When Cs2SO4 (cesium sulfate) (Pnma) is calculated with r2SCAN, the DOS effective mass md* of the conduction band is 0.43 mₑ, the conduction band effective density of states Nc at 300 K is 7.1e+18 cm⁻³, the ΔE to next CB is 0.82 eV, the effective hole mass is 12 mₑ, the valence band DOS mass is 15 mₑ and the effective density of states in the valence band at 300 K is 1.4e+21 cm⁻³.

We ran r2SCAN on Ba3Ac2PuN6 (C2/m) and found that its DOS effective mass md* of the conduction band is 1.2 mₑ, its conduction band effective density of states Nc at 300 K is 3.3e+19 cm⁻³, its splitting between the lowest CB and the next like-spin CB is 0.21 eV, its spin splitting between the conduction band edges is 0.02 eV, its effective hole mass is 0.88 mₑ and its valence band DOS mass is 0.85 mₑ.

When La3NSe3 (P2_1/c) is calculated with r2SCAN+rVV10, the DOS effective mass md* of the conduction band is 1.3 mₑ, the conduction band effective density of states Nc at 300 K is 3.7e+19 cm⁻³, the ΔE to next CB is 0.00 eV, the effective hole mass is 1.8 mₑ, the valence band DOS mass is 3.8 mₑ and the effective density of states in the valence band at 300 K is 1.9e+20 cm⁻³.

We ran r2SCAN on Ca5Si2O8(CO3) (P2_1/c) and found that its DOS effective mass md* of the conduction band is 0.66 mₑ, its conduction band effective density of states Nc at 300 K is 1.4e+19 cm⁻³, its ΔE to next CB is 0.09 eV, its effective hole mass is 4.2 mₑ, its valence band DOS mass is 9.2 mₑ and its effective density of states in the valence band at 300 K is 7e+20 cm⁻³.

When NaBa3NbS6 (R-3c) is calculated with r2SCAN+rVV10, the DOS effective mass md* of the conduction band is 1.9 mₑ, the conduction band effective density of states Nc at 300 K is 6.5e+19 cm⁻³, the ΔE to next CB is 0.00 eV, the effective hole mass is 2.4 mₑ, the valence band DOS mass is 5.9 mₑ and the effective density of states in the valence band at 300 K is 3.6e+20 cm⁻³.

We ran r2SCAN+rVV10 on Pb4SnS5 (I4/mmm) and found that its DOS effective mass md* of the conduction band is 0.39 mₑ, its conduction band effective density of states Nc at 300 K is 6.2e+18 cm⁻³, its ΔE to next CB is 0.21 eV, its effective hole mass is 0.16 mₑ, its valence band DOS mass is 0.35 mₑ and its effective density of states in the valence band at 300 K is 5.1e+18 cm⁻³.

We ran r2SCAN on Na2CePrS4 (P2/m) and found that its DOS effective mass md* of the conduction band is 1.0 mₑ, its conduction band effective density of states Nc at 300 K is 2.6e+19 cm⁻³, its splitting between the lowest CB and the next like-spin CB is 0.00 eV, its spin splitting between the conduction band edges is 0.08 eV, its valence band DOS mass is 15 mₑ and its effective density of states in the valence band at 300 K is 1.4e+21 cm⁻³.

When TeSeO4 (Cc) is calculated with r2SCAN, the DOS effective mass md* of the conduction band is 2.3 mₑ, the conduction band effective density of states Nc at 300 K is 8.8e+19 cm⁻³, the ΔE to next CB is 0.08 eV, the effective hole mass is 2.1 mₑ, the valence band DOS mass is 6.5 mₑ and the effective density of states in the valence band at 300 K is 4.2e+20 cm⁻³.

When Sr4Sn3VO12 (Fmmm) is calculated with r2SCAN+U, the DOS effective mass md* of the conduction band is 2.1 mₑ, the conduction band effective density of states Nc at 300 K is 7.7e+19 cm⁻³, the splitting between the lowest CB and the next like-spin CB is 0.01 eV, the spin splitting between the conduction band edges is 0.76 eV, the effective hole mass is 6.1 mₑ and the valence band DOS mass is 3.2 mₑ.

We ran r2SCAN+rVV10 on CsIn2Sn2Br7 (Imm2) and found that its DOS effective mass md* of the conduction band is 1.1 mₑ, its conduction band effective density of states Nc at 300 K is 3.1e+19 cm⁻³, its ΔE to next CB is 0.08 eV, its effective hole mass is 0.50 mₑ, its valence band DOS mass is 1.5 mₑ and its effective density of states in the valence band at 300 K is 4.5e+19 cm⁻³.

We ran r2SCAN+rVV10 on LaAs3S6 (P2_1/m) and found that its DOS effective mass md* of the conduction band is 1.9 mₑ, its conduction band effective density of states Nc at 300 K is 6.8e+19 cm⁻³, its ΔE to next CB is 0.16 eV, its effective hole mass is 1.9 mₑ, its valence band DOS mass is 2.9 mₑ and its effective density of states in the valence band at 300 K is 1.2e+20 cm⁻³.

We ran r2SCAN+rVV10 on Tl4USe5 (I4/m) and found that its DOS effective mass md* of the conduction band is 36 mₑ, its conduction band effective density of states Nc at 300 K is 5.3e+21 cm⁻³, its ΔE to next CB is 0.05 eV, its effective hole mass is 0.84 mₑ, its valence band DOS mass is 4.3 mₑ and its effective density of states in the valence band at 300 K is 2.3e+20 cm⁻³.